Simulation summary

## Nb2SnC (niobium tin carbide) (No. 166)
r²SCAN results
cell volume per atom: 16 Å³ per atom

## ZnBeS2 (zinc beryllium sulfide) (No. 26)
r2SCAN+rVV10 results
cell volume per atom: 17 Å³ per atom

## Ti3Hf4Cs2C14Te6Se6 (No. 143)
r2SCAN+rVV10 results
cell volume per atom: 23 Å³ per atom

## CaSe (calcium selenide) (No. 194)
r²SCAN results
cell volume per atom: 26 Å³ per atom

## Pt8Sn (P-31m)
r²SCAN results
cell volume per atom: 16 Å³ per atom

## ScTc4Ge2 (scandium technetium germanide) (No. 136)
PBEsol results
cell volume per atom: 16 Å³ per atom

## LiGeB6 (Cmce)
PBEsol results
cell volume per atom: 9 Å³ per atom

## Sr3BN3 (No. 123)
r2SCAN+rVV10 results
cell volume per atom: 17 Å³ per atom

## Cd12Hg5GeSe6S12 (No. 8), non-spin-polarized
r2SCAN+rVV10 results
cell volume per atom: 26 Å³ per atom

## La12Mo11O36 (lanthanum molybdenum oxide) (No. 1)
r2SCAN+U results
cell volume per atom: 13 Å³ per atom

## Mg2Nb2C (magnesium niobium carbide) (No. 164)
r²SCAN results
cell volume per atom: 17 Å³ per atom

## Rb2CuNbTe4 (Fddd)
r2SCAN+rVV10 results
cell volume per atom: 36 Å³ per atom

## ScMnSi (scandium manganese silicide) (No. 189)
SCAN results
cell volume per atom: 16 Å³ per atom

## Ca3HgTe3Se (Pm-3m)
r2SCAN+rVV10 results
cell volume per atom: 30 Å³ per atom

## TaMnFeSi (tantalum manganese iron silicide) (No. 216)
r²SCAN results
cell volume per atom: 12 Å³ per atom

## Fe4Zr3Ge2Si2 (No. 71)
r²SCAN results
cell volume per atom: 15 Å³ per atom